When the product complex for the gas-phase protonolysis reaction Ir(CH3O)F5 + CH3OH → Ir(CH3O)2F4 + HF (quartet) is calculated with ωB97X-D3(BJ), the length of the Ir–F bond that is cleaved in the reaction is 3.62 Å, the MBO of the Ir–F bond that breaks in the reaction is 0.04, the length of the H–O bond that is cleaved in the reaction is 2.73 Å, the MBO of the H–O bond that breaks in the reaction is 0.00, the Ir–O separation for the bond created by the reaction is 1.89 Å and the iridium-oxygen bond order from Mayer analysis for the bond that the reaction forms is 0.99.